According to HSE06 hybrid DFT, a neutral Sn vacancy (next to 5 Ni and 1 Sn) in Ni7Sn8 (P2/m) (30-atom cell, Ni-rich) (remark: doubtful: it includes the strain energy of another functional's geometry) has a formation energy of 1.59 eV.

According to SCAN+rVV10, a neutral Sb<sub>Zr</sub> center (8-fold site) in Zr<sub>5</sub>Sb<sub>3</sub> (No. 193) (48-atom cell, Sb-rich) (remark: doubtful: it includes the strain energy of another functional's geometry) has a formation energy of 1.22 eV.

At the r2SCAN meta-GGA level, a neutral Si<sub>Zr</sub> center in Al<sub>2</sub>Zr<sub>2</sub>Si<sub>2</sub>C<sub>5</sub> (No. 166) (33-atom cell, from the pure elements) shows a formation energy of 3.97 eV.

At the DFT (PBEsol) level, a neutral H<sub>i</sub> center in Al<sub>2</sub>Hf<sub>6</sub>N (No. 225) (36-atom cell, from the pure elements) shows a formation energy of -0.52 eV.

According to r2SCAN meta-GGA, a neutral Va<sub>Pt</sub> center (site 2 of 4) in AuPd<sub>2</sub>Pt<sub>9</sub> (No. 123) (24-atom cell, from the pure elements) (remark: doubtful) has a formation energy of 0.80 eV.

According to r2SCAN meta-GGA, a neutral La vacancy in Ba3MgLa3Se8 (R-3m) (30-atom cell, from the pure elements) has a formation energy of 5.17 eV.

At the DFT (PBEsol) level, a neutral Va<sub>O</sub> center in CoCaTeO<sub>6</sub> (No. 149) (27-atom cell, from the pure elements) shows a formation energy of 2.38 eV.

At the r2SCAN meta-GGA level, a neutral C<sub>N</sub> center in Mo<sub>3</sub>NbC<sub>2</sub>N<sub>2</sub> (No. 187) (32-atom cell, from the pure elements) shows a formation energy of 1.49 eV.

According to r²SCAN+D4, a neutral La-on-Au antisite in LaAuO3 (P21/m) (30-atom cell, from the pure elements) (remark: doubtful: it includes the strain energy of another functional's geometry) has a formation energy of -6.82 eV.

According to PET-MAD-S 1.6 (machine-learned potential), a neutral Va<sub>Al</sub> center (site 1 of 3) in Al<sub>3</sub>Ga<sub>2</sub>As<sub>4</sub>Sb (No. 44) (30-atom cell, from the pure elements) has a formation energy of 4.19 eV.

At the PET-OMat-S (machine-learned potential) level, a neutral Va<sub>I</sub> center in Mn<sub>2</sub>Cl<sub>2</sub>BrI (No. 8) (24-atom cell, from the pure elements) (remark: doubtful: it includes the strain energy of another functional's geometry) shows a formation energy of 1.98 eV.

At the HSE06 hybrid DFT level, a neutral Hf<sub>Ti</sub> center in TiHf<sub>2</sub>C<sub>3</sub> (No. 164) (48-atom cell, from the pure elements) (remark: doubtful: it includes the strain energy of another functional's geometry) shows a formation energy of -0.17 eV.

At the DFT (PBEsol) level, a neutral Va<sub>N</sub> center (site 3 of 3) in ordered Hf<sub>0.5</sub>Zr<sub>1.5</sub>N (No. 65) (24-atom cell, from the pure elements) shows a formation energy of 4.42 eV.

At the DFT-LDA level, a neutral Ag interstitial in ScAg2GaS4 (I-4) (32-atom cell, from the pure elements) (remark: doubtful: it includes the strain energy of another functional's geometry) shows a formation energy of 1.74 eV.

At the AM05 level, a neutral Va<sub>Bi</sub> center in K<sub>4</sub>Ag<sub>2</sub>SbBi (No. 38) (32-atom cell, from the pure elements) (remark: doubtful: it includes the strain energy of another functional's geometry) shows a formation energy of 2.44 eV.

According to r2SCAN meta-GGA, a neutral Va<sub>Ni</sub> center (next to 7 Si and 1 V) in Ni<sub>2</sub>CoV<sub>2</sub>Si<sub>4</sub> (No. 156) (36-atom cell, from the pure elements) (remark: doubtful: it includes the strain energy of another functional's geometry) has a formation energy of 2.96 eV.

According to HSE06 hybrid DFT, a neutral Va<sub>Se</sub> center (site 2 of 3) in La<sub>8</sub>P<sub>3</sub>Se<sub>5</sub> (No. 166) (32-atom cell, from the pure elements) (remark: doubtful: it includes the strain energy of another functional's geometry) has a formation energy of 4.92 eV.

According to DFT (PBEsol), a neutral Va<sub>As</sub> center in CuHf<sub>6</sub>As<sub>2</sub> (No. 157) (27-atom cell, from the pure elements) has a formation energy of 4.65 eV.

At the OFR2 level, a neutral vanadium-on-Ta antisite defect (site 3 of 5) in VTa<sub>5</sub>C<sub>3</sub> (No. 156) (36-atom cell, from the pure elements) (remark: doubtful: it includes the strain energy of another functional's geometry) shows a formation energy of 0.41 eV.

According to DFT (PBEsol), a neutral Cd vacancy (site 5 of 6) in Cd6ZnS2Se5 (R3m) (42-atom cell, from the pure elements) has a formation energy of 3.70 eV.

According to r2SCAN meta-GGA, a neutral O<sub>i</sub> center in Pb<sub>2</sub>K<sub>2</sub>O<sub>3</sub> (No. 199) (28-atom cell, from the pure elements) has a formation energy of -0.18 eV.

According to DFT-LDA, a neutral Al<sub>S</sub> center (site 3 of 3) in aluminum sulfide (No. 12) (60-atom cell, Al-rich) (remark: doubtful: it includes the strain energy of another functional's geometry) has a formation energy of 2.04 eV.

At the HSE06 hybrid DFT level, a neutral Pt vacancy in Mg8ScPt6 (R-3) (30-atom cell, from the pure elements) (remark: doubtful: it includes the strain energy of another functional's geometry) shows a formation energy of 2.07 eV.

At the PET-OMAD-S (machine-learned potential) level, a neutral Te<sub>S</sub> center (site 3 of 3) in Pb<sub>8</sub>S<sub>5</sub>SeTe<sub>2</sub> (No. 10) (32-atom cell, from the pure elements) shows a formation energy of 0.33 eV.

According to rMS-RPBEl, a neutral H<sub>i</sub> center in Pd<sub>2</sub>P (No. 157) (27-atom cell, P-rich) (remark: doubtful: it includes the strain energy of another functional's geometry) has a formation energy of 0.97 eV.

At the HSE06 hybrid DFT level, a neutral Ga vacancy in La2Ga2Sn (P4/mbm) (30-atom cell, from the pure elements) (remark: doubtful: it includes the strain energy of another functional's geometry) shows a formation energy of 1.32 eV.

At the MS0 level, a neutral Al vacancy (next to 3 Al and 7 Mg) in BaMg7Al5 (Cm) (26-atom cell, from the pure elements) (remark: doubtful: it includes the strain energy of another functional's geometry) shows a formation energy of 0.61 eV.

According to PET-OMat-S (machine-learned potential), a neutral Va<sub>Ag</sub> center in silver gallium telluride (No. 115) (32-atom cell, from the pure elements) has a formation energy of 0.32 eV.

At the HSE06 hybrid DFT level, a neutral Va<sub>Nb</sub> center in Pt<sub>5</sub>Nb<sub>4</sub>Ge<sub>5</sub> (No. 1) (28-atom cell, from the pure elements) (remark: doubtful: it includes the strain energy of another functional's geometry) shows a formation energy of 4.11 eV.

At the DFT (PBEsol) level, a neutral Va<sub>Sn</sub> center (site 3 of 3) in Sn<sub>3</sub>Ge<sub>5</sub>Se<sub>2</sub>Te<sub>6</sub> (No. 8) (48-atom cell, from the pure elements) shows a formation energy of 0.82 eV.

According to PET-OMAD-S (machine-learned potential), a neutral N interstitial in Ag12InAl3 (P4/mmm) (32-atom cell, from the pure elements) has a formation energy of 1.15 eV.

According to r2SCAN meta-GGA, a neutral Va<sub>In</sub> center (site 1 of 3) in Al<sub>3</sub>In<sub>3</sub>P<sub>4</sub>As<sub>2</sub> (No. 156) (36-atom cell, from the pure elements) has a formation energy of 4.62 eV.